crystal	symmetry	functional	calculated bandgap energy [eV]
gallium telluride Ga$_{7}$Te$_{10}$	R32	hybrid DFT (HSE06)	1.61
cerium zirconium oxide Ce$_{3}$ZrO$_{8}$	P4/mmm	hybrid DFT (HSE06)	3.63